{"compound": "CH4 adsorbed on Al-terminated γ-TiAl(110) precovered with 10.2 CH3 per nm²", "system": "lateral cell area: 1.37 nm²", "method": "optB88-vdW//rev-vdW-DF2", "remark": "the same calculation in rev-vdW-DF2 missed its lab check on clean surfaces; the surface itself rearranges; the layer rearranges into a lower form than its reference; may include a further rebuilding of the surface", "adsorption energy (negative values indicate binding) [eV]": -0.17, "ΔΔE_ads vs. clean surface (positive = weaker binding) [eV]": -0.02}
{"compound": "SiH₃Cl on the Si-terminated (112) surface of tetragonal MoSi₂ bearing 4.0 PF₃ species per nm²", "system": "lateral cell area: 1.24 nm²", "method": "optB88-vdW//rev-vdW-DF2", "remark": "the same calculation in rev-vdW-DF2 missed its lab check on clean surfaces; an adsorbed state may be short-lived; the layer has a lower arrangement that the search missed; the search may have missed a lower arrangement of the layer", "adsorption energy (negative values indicate binding) [eV]": -0.54, "ΔΔE_ads vs. clean surface (positive = weaker binding) [eV]": -0.15}
{"compound": "Ta(CH3)3Cl2 adsorbed on Si-terminated TaSi2(10-12) precovered with 3.9 N(CH3)2 per nm²", "system": "1.53 nm² cell", "method": "RPBE//rev-vdW-DF2", "remark": "the same calculation in rev-vdW-DF2 missed its lab check on clean surfaces", "adsorption energy (negative values indicate binding) [eV]": 0.42}
{"compound": "adsorbed O₃ on Ru(0001) bearing 1.3 preadsorbed 1,5-cyclooctadiene (cod) molecules per nm²", "system": "1.59 nm² cell, cod: 1,5-cyclooctadiene", "method": "RPBE//rev-vdW-DF2", "remark": "the same calculation in rev-vdW-DF2 missed its lab check on clean surfaces; includes a transfer of charge that depends on the cell, and is probably overstated; an adsorbed state may be short-lived; only a state on top of the layer, and a chemisorbed one may have been missed; it may split as it lands", "adsorption energy (negative values indicate binding) [eV]": -0.60}
{"compound": "CH₃ on the Al/Ir-terminated (110) surface of IrAl at an initial CH₂CHCH₂ coverage of 2.9 nm⁻²", "system": "lateral cell area: 1.02 nm²", "method": "rev-vdW-DF2", "remark": "this method missed its lab check on clean surfaces", "adsorption energy (negative values indicate binding) [eV]": -2.06, "ΔΔE_ads vs. clean surface (positive = weaker binding) [eV]": -0.02}
{"compound": "atomic I adsorbed on Ru/Si-terminated CsCl-type RuSi(110) precovered with 6.2 CO per nm²", "system": "lateral cell area: 0.97 nm²", "method": "r²SCAN+rVV10//rev-vdW-DF2", "remark": "the same calculation in rev-vdW-DF2 missed its lab check on clean surfaces", "adsorption energy (negative values indicate binding) [eV]": -2.76, "ΔΔE_ads vs. clean surface (positive = weaker binding) [eV]": 0.03}
{"compound": "Ti(CH₃)Cl₃ adsorbed on the Al-terminated Al₃Ti(110) surface pre-covered by 17.1 H nm⁻²", "system": "lateral cell area: 1.4 nm²", "method": "optB88-vdW//rev-vdW-DF2", "remark": "the same calculation in rev-vdW-DF2 missed its lab check on clean surfaces; the search may have missed a lower arrangement of the layer", "adsorption energy (negative values indicate binding) [eV]": -1.16}
{"compound": "ScCl3 adsorbed on Al/Sc-terminated Al3Sc(111) precovered with 3.4 CH3CH(CH2)CH3 per nm²", "system": "1.16 nm² cell", "method": "r²SCAN+rVV10//rev-vdW-DF2", "remark": "the same calculation in rev-vdW-DF2 missed its lab check on clean surfaces; the layer rearranges into a higher form than its reference, and a lower one may exist", "adsorption energy (negative values indicate binding) [eV]": -1.52, "ΔΔE_ads vs. clean surface (positive = weaker binding) [eV]": 1.60}
{"compound": "Ni(CH₂CHCH₂)₂ adsorbate on delta-Ni₂Si(100) indexed with b < a < c, Ni termination, precovered with H at 7.6 nm⁻²", "system": "lateral cell area: 1.05 nm²", "method": "rev-vdW-DF2", "remark": "this method missed its lab check on clean surfaces", "adsorption energy (negative values indicate binding) [eV]": -2.38}
{"compound": "HI adsorbed on the Al-terminated Al₃Ta(110) surface pre-covered by 6.5 I nm⁻²", "system": "lateral cell area: 1.4 nm²", "method": "r²SCAN+rVV10//rev-vdW-DF2", "remark": "the same calculation in rev-vdW-DF2 missed its lab check on clean surfaces; the layer has a lower arrangement that the search missed", "adsorption energy (negative values indicate binding) [eV]": -0.28}
{"compound": "Al(C₂H₅)F₂ adsorbed on the Al-terminated NiAl(100) surface", "method": "rev-vdW-DF2", "remark": "this method missed its lab check", "adsorption energy (negative values indicate binding) [eV]": -2.56, "formation energy (reference phases: Al(s), CH₄(g), HF(g), H₂(g)) [eV]": -3.81}
{"compound": "RuCp2 adsorbed on Ge(110), with one H on each top Ge atom", "system": "molecularly adsorbed at 0.74 per nm²", "method": "r²SCAN+rVV10", "remark": "not checked against measurements", "E_ads (negative for stable adsorption) [eV]": -0.41}
{"compound": "SiMe3Cl adsorbed on GaAs(100)-(2×2), ending in As dimers with one H each", "system": "molecularly adsorbed at 0.78 per nm²", "method": "RPBE-D3//r²SCAN+rVV10", "remark": "not checked against measurements", "E_ads (negative for stable adsorption) [eV]": -0.45}
{"compound": "Nb(CH₃)₃Cl₂ adsorbed on the Si-terminated NbSi₂(101̄2) surface pre-covered by 9.8 H nm⁻²", "system": "lateral cell area: 1.53 nm²", "method": "r²SCAN+rVV10//rev-vdW-DF2", "remark": "the same calculation in rev-vdW-DF2 missed its lab check on clean surfaces; the layer rearranges into a higher form than its reference, and a lower one may exist", "adsorption energy (negative values indicate binding) [eV]": -0.74, "ΔΔE_ads vs. clean surface (positive = weaker binding) [eV]": 0.94}
{"compound": "SiHCl3 adsorbed on fluorinated bixbyite Y2O3(111), with 3.1 bridging F per nm²", "system": "coverage 0.52 per nm², intact", "method": "rev-vdW-DF2//r²SCAN+rVV10", "remark": "not checked against measurements; at best metastable, as a reacted form is lower in r2SCAN+rVV10", "E_ads (negative for stable adsorption) [eV]": -1.63}
{"compound": "O₃ adsorbed on monolayer MoSe₂ (freestanding)", "system": "molecularly adsorbed at 0.66 per nm²", "method": "rev-vdW-DF2//r²SCAN+rVV10", "remark": "not checked against measurements; the gap nearly closes, so it's sensitive to the cell and method", "E_ads (negative for stable adsorption) [eV]": -0.32}
{"compound": "SiH₂Cl₂ adsorbed on Ni/Si-terminated NiSi(111) precovered with 1.9 (EtCp) per nm²", "system": "lateral cell area: 1.54 nm²", "method": "optB88-vdW//rev-vdW-DF2", "remark": "the same calculation in rev-vdW-DF2 missed its lab check on clean surfaces; an adsorbed state may be short-lived", "adsorption energy (negative values indicate binding) [eV]": -0.62}
{"compound": "NF₃ on the clean wurtzite ZnO(101̄0) surface", "system": "molecularly adsorbed at 0.75 per nm²", "method": "ωB97M-V//r²SCAN+rVV10", "remark": "not checked against measurements; at best metastable, as a reacted form is lower in r2SCAN+rVV10", "E_ads (negative for stable adsorption) [eV]": -0.38}
{"compound": "CoCp2 adsorbed on a free monolayer of WS2", "system": "molecularly adsorbed at 0.72 per nm²", "method": "rev-vdW-DF2//r²SCAN+rVV10", "remark": "not checked against measurements; the gap nearly closes, so it's sensitive to the cell and method", "E_ads (negative for stable adsorption) [eV]": -0.59}
{"compound": "C₂H₄* on Hf/N-terminated HfN(100)", "method": "r²SCAN+rVV10//rev-vdW-DF2", "remark": "the same calculation in rev-vdW-DF2 missed its lab check", "adsorption energy (negative values indicate binding) [eV]": -1.46, "ΔE_form (ref. CH₄(g) and H₂(g)) [eV]": 1.16}
{"compound": "Hf(NMe2)4 adsorbed on bare tetragonal SrTiO3(001), SrO-ended", "system": "molecularly adsorbed at 0.83 per nm²", "method": "rev-vdW-DF2//r²SCAN+rVV10", "remark": "not checked against measurements; the real surface's reconstruction is left out", "E_ads (negative for stable adsorption) [eV]": -2.50}
{"compound": "Rh(MeCp)(chd) adsorbed on Rh(211) precovered with 7.9 NH per nm²", "system": "1.78 nm² cell, chd: 1,3-cyclohexadiene", "method": "RPBE//rev-vdW-DF2", "remark": "the same calculation in rev-vdW-DF2 missed its lab check on clean surfaces", "adsorption energy (negative values indicate binding) [eV]": 0.38}
{"compound": "Si₃H₈ on the Co/Si-terminated (100) surface of CoSi at an initial CO coverage of 3.4 nm⁻²", "system": "lateral cell area: 1.17 nm²", "method": "optB88-vdW//rev-vdW-DF2", "remark": "the same calculation in rev-vdW-DF2 missed its lab check on clean surfaces; it may split as it lands", "adsorption energy (negative values indicate binding) [eV]": -2.26}
{"compound": "(CH₃)₂NNH₂ on Mo(110) in the presence of preadsorbed acac (2.3 ligands/nm²)", "system": "1.75 nm² cell, acac: acetylacetonate", "method": "rev-vdW-DF2", "remark": "this method missed its lab check on clean surfaces; the layer has a lower arrangement that the search missed", "adsorption energy (negative values indicate binding) [eV]": -1.20}
{"compound": "O₃ on bare tetragonal rutile GeO₂(110)", "system": "molecularly adsorbed at 0.93 per nm²", "method": "ωB97M-V//r²SCAN+rVV10", "remark": "depends on the slab's thickness", "E_ads (negative for stable adsorption) [eV]": -0.56}
{"compound": "Al(C₂H₅)₃ on Al/Co-terminated CoAl(110) with 14.3 preadsorbed Al atoms/nm²", "system": "lateral cell area: 0.91 nm²", "method": "optB88-vdW//rev-vdW-DF2", "remark": "the same calculation in rev-vdW-DF2 missed its lab check on clean surfaces; an adsorbed state may be short-lived; it may split as it lands", "adsorption energy (negative values indicate binding) [eV]": -1.75, "ΔΔE_ads vs. clean surface (positive = weaker binding) [eV]": -0.07}
{"compound": "AlHF2 adsorbed on Pt(111)", "method": "r²SCAN+rVV10//rev-vdW-DF2", "remark": "the same calculation in rev-vdW-DF2 missed its lab check", "adsorption energy (negative values indicate binding) [eV]": -1.26, "reaction energy of formation from solid aluminum, gaseous HF and gaseous H₂ [eV]": -3.43}
{"compound": "SiCl4 adsorbed on Si-terminated MnP-type RhSi(011) (axes b < a < c) precovered with 3.8 PF3 per nm²", "system": "1.58 nm² cell", "method": "optB88-vdW//rev-vdW-DF2", "remark": "the same calculation in rev-vdW-DF2 missed its lab check on clean surfaces", "adsorption energy (negative values indicate binding) [eV]": -0.61, "ΔΔE_ads vs. clean surface (positive = weaker binding) [eV]": -0.05}
{"compound": "TaCl₅ on GaN(0001) where each top Ga atom carries either OH (three in four) or H₂O (one in four)", "system": "molecularly adsorbed at 0.95 per nm²", "method": "HSE06-D3//r²SCAN+rVV10", "remark": "not checked against measurements; the slab has an unscreened polarization field; the surface is metastable, as it has a lower form; a bond of the surface opens", "E_ads (negative for stable adsorption) [eV]": -2.14}
{"compound": "Ru(tmm)(CO)3 adsorbed on Al-terminated RuAl(100) precovered with 5.0 C2H5 per nm²", "system": "1.61 nm² cell, tmm: trimethylenemethane", "method": "r²SCAN+rVV10//rev-vdW-DF2", "remark": "the same calculation in rev-vdW-DF2 missed its lab check on clean surfaces", "adsorption energy (negative values indicate binding) [eV]": -0.42}
{"compound": "atomic Cl on PtSi(011), Si termination, axis convention b < a < c, precovered by 7.6 Pt per nm²", "system": "lateral cell area: 1.58 nm²", "method": "rev-vdW-DF2", "remark": "this method missed its lab check on clean surfaces; the surface itself rearranges; the layer has a lower arrangement that the search missed", "adsorption energy (negative values indicate binding) [eV]": -3.48, "ΔΔE_ads vs. clean surface (positive = weaker binding) [eV]": 0.33}
{"compound": "iPrOH adsorbed on hydroxylated monoclinic HfO2(001), with 7.6 bridging OH per nm²", "system": "molecularly adsorbed at 0.95 per nm²", "method": "ωB97M-V//r²SCAN+rVV10", "remark": "not checked against measurements", "E_ads (negative for stable adsorption) [eV]": -1.30}